Calculated properties

## Zr2TaC2 (space group C2/c)
DFT (r2SCAN) results
ΔEf: -0.81 eV per atom

## La₃ScO₆ (space group Ia3̄)
DFT (r2SCAN) results
ΔEf: -3.65 eV per atom

## CuHg₂GaTe₄ (space group I4̄2m)
r²SCAN+rVV10 results
ΔEf: -0.23 eV per atom

## calcium gallogermanate (Ca₃Ga₂Ge₄O₁₄) (space group C2)
DFT (r2SCAN) results
ΔEf: -2.34 eV per atom

## Sc2BiTe (space group P-6m2)
r²SCAN+rVV10 results
ΔEf: -1.13 eV per atom

## tetragonal TlInSe2 (space group I4/mcm)
hybrid DFT (HSE06) results
ΔEf: -0.24 eV per atom

## VNi₆Al (space group P4/mmm)
r²SCAN+rVV10 results
ΔEf: -0.35 eV per atom

## PdCu6 (space group R-3m)
DFT (r2SCAN) results
ΔEf: -0.01 eV per atom

## Bi₈Se₃S₉ (space group P1̄)
HSE06+D3 results
ΔEf: -0.43 eV per atom

## KAgBiCl₅ (space group C2/c)
HSEsol results
ΔEf: -1.20 eV per atom

## TbAlSi2O7 (space group P21/c)
r²SCAN+rVV10 results
ΔEf: -3.40 eV per atom

## 1T-RhTe2 (space group P-3m1)
r²SCAN+D4 results
ΔEf: -0.44 eV per atom

## KLi₂SbS₄ (space group I4̄2m)
r²SCAN+rVV10 results
ΔEf: -1.03 eV per atom

## ScGa₃₅Se₃₆ (space group P3m1)
HSE06+D3 results
ΔEf: -0.68 eV per atom

## La6Ge2AsTe3 (space group C2/m)
r²SCAN+rVV10 results
ΔEf: -1.65 eV per atom

## tau-boride Hf₂Ni₂₁B₆
DFT (r2SCAN) results
ΔEf: -0.38 eV per atom

## Mg₂InSbN₄ (space group Pmn2₁)
hybrid DFT (HSE06) results
ΔEf: -0.30 eV per atom

## wurtzite-derived Mg₂PN₃
DFT (r2SCAN) results
ΔEf: -1.13 eV per atom

## Sr₁₆Rh₈Ta₇SbO₄₈ (space group I4/m)
r²SCANh results
ΔEf: -2.70 eV per atom

## Co2SbO6 (space group P-31m)
r²SCAN+rVV10 results
ΔEf: -1.36 eV per atom

## CaCuSn₃ (space group I4mm)
DFT (r2SCAN) results
ΔEf: -0.23 eV per atom

## Fe7Al3 (space group R-3m)
DFT (r2SCAN) results
ΔEf: -0.14 eV per atom

## Tb2Zr2O7 (space group Fd-3m)
DFT (r2SCAN) results
ΔEf: -3.80 eV per atom

## calcium magnesium pyrophosphate (CaMgP₂O₇) (space group P1̄)
r²SCAN+U results
ΔEf: -2.98 eV per atom